1. rock salt ruthenium monohydride(1 1 0), t_film = 7.0 Å: PBEsol γ_surf 2.68 J/m2
2. PdNiAuIn2 (space group P3m1), (11-20) surface, 6.5 Å film: r²SCAN+rVV10 γ_surf 1.28 J/m2
3. KNi2P2Sb2(1 0 0) (space group Immm, no. 71), t_film = 9.4 Å: MACE-MPA-0 (machine-learned potential) γ_surf 0.58 J/m2
4. Mg2ScSn3 (space group Cmmm), (100) surface, 4.5 Å film: HSE06 (remark: doubtful: it includes the strain energy of another functional's geometry) γ_surf 0.75 J/m2
5. GeMo5Nb6(0 0 1) (space group Immm, no. 71), t_film = 13.5 Å: PBEsol γ_surf 2.98 J/m2
6. SrCaGe (space group P-62m), (10-10) surface, 6.9 Å film: PET-MAD-S 1.6 (machine-learned potential) γ_surf 0.75 J/m2
7. As4In5Sb(1 0 0) (space group Imm2, no. 44), t_film = 8.7 Å: PET-OMAD-S (machine-learned potential) γ_surf 0.48 J/m2
8. Co6Ga5Al (space group Cmmm), (010) surface, 6.0 Å film: HSE06 (remark: doubtful: it includes the strain energy of another functional's geometry) γ_surf 1.84 J/m2
9. Pt3Ti2(0 0 1) (space group Cmcm, no. 63), t_film = 9.2 Å: vdW-DF-cx (remark: doubtful: it includes the strain energy of another functional's geometry) γ_surf 2.08 J/m2
10. Al3AsInP3(0 1 0) (space group Cm, no. 8), t_film = 9.9 Å: LDA (remark: doubtful: it includes the strain energy of another functional's geometry) γ_surf 0.96 J/m2
11. Al3Co2Ti(1 1 0) (space group P4/mmm, no. 123), t_film = 9.9 Å: LDA (remark: doubtful: it includes the strain energy of another functional's geometry) γ_surf 2.36 J/m2
12. Sc2ZrO (space group P63/mmc), (10-10) surface, 8.2 Å film: LDA (remark: doubtful: it includes the strain energy of another functional's geometry) γ_surf 1.85 J/m2
13. L12 MnNi3 (space group Pm-3m), (311) surface, 4.2 Å film: PET-OMat-S (machine-learned potential) γ_surf 2.41 J/m2
14. InScZr4(0 1 0) (space group Cmmm, no. 65), t_film = 21.2 Å: HISS (remark: doubtful: it includes the strain energy of another functional's geometry) γ_surf 2.27 J/m2
15. CoIr4(1 1 0) (space group I4/m, no. 87), t_film = 8.4 Å: LDA (remark: doubtful: it includes the strain energy of another functional's geometry) γ_surf 4.27 J/m2
16. AgZn2GaO4 (space group I-42m), (100) surface, 7.2 Å film: HSE06 γ_surf 1.19 J/m2
17. MgZnO2 (space group P4/nmm), (100) surface, 7.5 Å film: HSE06 γ_surf 1.99 J/m2
18. Sc4Y(1 1 0) (space group I4/m, no. 87), t_film = 5.2 Å: WC (remark: doubtful: it includes the strain energy of another functional's geometry) γ_surf 1.34 J/m2
19. BiBrMnSe2(0 0 1) (space group Pnma, no. 62), t_film = 12.7 Å: r2SCAN (remark: not the ground state) γ_surf 0.34 J/m2
20. C4NbSi2W(11-20) (space group P3m1, no. 156), t_film = 6.3 Å: r²SCAN+SOC (remark: doubtful: it includes the strain energy of another functional's geometry) γ_surf 1.96 J/m2
21. PdAgSn4 (space group P4/mmm), (101) surface, 11.4 Å film: PBEsol γ_surf 0.60 J/m2
22. AsGa2P(1 0 0) (space group Pca2_1, no. 29), t_film = 10.2 Å: PET-OMat-S (machine-learned potential) γ_surf 0.47 J/m2
23. Rh5V(0 1 0) (space group Cmmm, no. 65), t_film = 22.5 Å: HSE06 (remark: doubtful: it includes the strain energy of another functional's geometry) γ_surf 2.31 J/m2
24. In2SbBi (space group I-42d), (110) surface, 7.0 Å film: r2SCAN γ_surf 0.40 J/m2
25. AgAs2Ce(1 0 0) (space group P4/nmm, no. 129), t_film = 6.1 Å: LDA (remark: doubtful: it includes the strain energy of another functional's geometry) γ_surf 1.45 J/m2
26. LaAuZn2Si (space group Imm2), (100) surface, 12.7 Å film: LDA (remark: doubtful: it includes the strain energy of another functional's geometry) γ_surf 1.41 J/m2
27. Cs3FH2(0 0 1) (space group Immm, no. 71), t_film = 19.6 Å: BLYP γ_surf 0.20 J/m2
28. Ca2CrN3 (space group P-1), (100) surface, 4.7 Å film: PBEsol γ_surf 0.93 J/m2
29. Be2Pr2GeO7 (space group P-421m), (100) surface, 3.8 Å film: PBEsol (remark: not the ground state) γ_surf 1.15 J/m2
30. rubidium hexafluorobismuthate(11-20) (space group R-3, no. 148), t_film = 15.7 Å: r2SCAN γ_surf 0.12 J/m2
31. Na2ZrSe3 (space group C2/m), (010) surface, 12.0 Å film: MACE-MPA-0+D3(BJ) (machine-learned potential) γ_surf 0.87 J/m2
32. hexagonal H3LaO3(0001), t_film = 3.8 Å: r2SCAN γ_surf 0.49 J/m2